AuMgZn$_2$ (I4/mmm), (100) slab, slab thickness = 8.1 Å | DFT-HSE06 | work function: 4.00 eV
AlPt$_2$Y (P6$_3$/mmc), (11$\bar{2}$0) slab, slab thickness = 10.8 Å | DFT-r2SCAN | work function: 3.95 eV
La2YNi2B2N3 (I4/mmm), (100) surface, 5.5 Å film | DFT-r2SCAN | work function: 2.69 eV
LaPSc (I4/mmm), (100) slab, slab thickness = 8.3 Å | HISS+SOC | work function: 2.95 eV
AlAu$_3$Pd$_4$ (I4/mmm), (100) slab, slab thickness = 6.1 Å | DFT-r2SCAN | work function: 5.10 eV
OZr$_2$ (Pnnm), (010) slab, slab thickness = 8.5 Å | r2SCAN+D3(BJ)-ATM | work function: 3.80 eV
V4AuAsN2 (P-6m2), (11-20) surface, 6.0 Å film | r2SCAN+SOC | work function: 4.34 eV
Bi$_2$CaPd$_4$ (P4$_2$/mnm), (100) slab, slab thickness = 8.0 Å | DFT-HSE06 | work function: 3.61 eV
HfPd$_4$Pt$_3$ (Immm), (010) slab, slab thickness = 8.0 Å | r2SCAN+SOC | work function: 4.85 eV
Ti2Pd2GaBi (I-42d), (110) surface, 6.5 Å film | r2SCAN+D3(BJ) | work function: 4.15 eV
Ag$_2$Al$_2$Ba (I4/mmm), (100) slab, slab thickness = 8.9 Å | DFT-PBEsol | work function: 3.31 eV
MgSn$_2$ (C2/m), (001) slab, slab thickness = 8.6 Å | DFT-r2SCAN (remark: doubtful) | work function: 4.23 eV
AgNi$_3$Sn$_3$ (Cm), (010) slab, slab thickness = 10.2 Å | WC | work function: 4.33 eV
RuSbZr (F$\bar{4}$3m), (110) slab, slab thickness = 15.5 Å | DFT-r2SCAN | work function: 3.91 eV
Au$_3$Pd$_4$ (Immm), (110) slab, slab thickness = 11.4 Å | r2SCAN+D3(BJ)-ATM | work function: 5.36 eV
RuTa$_5$W$_4$, film with its surfaces parallel to the (110) planes, thickness of about 9 Å, with substitution of the outermost Ru by Co | vdW-DF2 | work function: 4.91 eV
Ti4BiN2S (P-6m2), (11-20) surface, 6.4 Å film | BEEF-vdW | work function: 3.99 eV
Ru$_6$SiV$_5$ (Cmmm), (010) slab, slab thickness = 12.7 Å | DFT-r2SCAN | work function: 4.83 eV
TiNb4C4 (I4/m), (001) surface, 6.7 Å film | DFT (LDA) | work function: 3.95 eV
FeAuZn (P4/nmm), (100) surface, 11.8 Å film | HSE12s | work function: 4.01 eV
Pd$_3$PtW$_2$ (Pmm2), (110) slab, slab thickness = 6.8 Å | DFT-HSE06 | work function: 5.18 eV
Ag$_4$Zr (Immm), (001) slab, slab thickness = 21.8 Å | DFT-PBEsol | work function: 3.61 eV
Ta4Nb (I4/m), (001) surface, 9.8 Å film | DFT-HSE06 | work function: 3.65 eV
BaGa$_2$Pt$_2$ (P4/nmm), (100) slab, slab thickness = 6.7 Å | DFT (LDA) | work function: 3.39 eV